Q: What does r2SCAN+rVV10 and r2SCAN give for ZnInAlSe4 (I-4)?
A: The maximum e_33 over all directions is 0.22 C m⁻², the largest longitudinal piezoelectric charge coefficient is 3.3 pC/N, the max. shear d coefficient is 5.9 pC/N, the hydrostatic d coefficient magnitude is 0.0 pC/N, the maximum longitudinal piezoelectric voltage coefficient is 39.1 mV m/N and the largest electromechanical coupling k_t² is 0.6 %.

Task: estimate the r2SCAN meta-GGA result for K5Pr4Si4O16F (I-4).
Answer: maximum e_33 over all directions 0.05 C m⁻², largest longitudinal piezoelectric charge coefficient 0.7 pC/N, max. shear d coefficient 5.4 pC/N, hydrostatic d coefficient magnitude 0.0 pC/N, maximum longitudinal piezoelectric voltage coefficient 7.9 mV m/N and largest electromechanical coupling k_t² 0.0 %

Q: What does r2SCAN+rVV10 and r2SCAN give for Cd2TeSe (P-4m2)?
A: The maximum e_33 over all directions is 0.16 C m⁻², the largest longitudinal piezoelectric charge coefficient is 4.1 pC/N, the max. shear d coefficient is 7.4 pC/N, the hydrostatic d coefficient magnitude is 0.0 pC/N, the maximum longitudinal piezoelectric voltage coefficient is 44.7 mV m/N and the largest electromechanical coupling k_t² is 0.4 %.

Q: What does r2SCAN meta-GGA give for SrBi2O4 (I41)?
A: The maximum e_33 over all directions is 0.90 C m⁻², the largest longitudinal piezoelectric charge coefficient is 11.7 pC/N, the max. shear d coefficient is 42.1 pC/N, the hydrostatic d coefficient magnitude is 4.3 pC/N, the maximum longitudinal piezoelectric voltage coefficient is 75.2 mV m/N and the largest electromechanical coupling k_t² is 5.1 %.